DFT results

Sr<sub>2</sub>Au<sub>3</sub>Bi (20-1) [P2<sub>1</sub>/m] | PBEsol | surface formation energy 0.73 J/m²